Computed values

According to DD-PBE0 on HSE06 geometries, the tantalum–scandium complex (Ta$_{\mathrm{Hf}}$–Sc$_{\mathrm{Hf}}$) in baddeleyite-type HfO$_2$ (charge -1, spin 1/2, about C1 symmetry, nucleus: O with 3 Hf at 2.13 to 2.25 Å and 1 Ta at 2.18 Å, 2.18 Å from the atom with the most spin) (remark: the sign means little, as η is near 1) has a quadrupolar coupling constant χ of oxygen-17 of 1.07 MHz.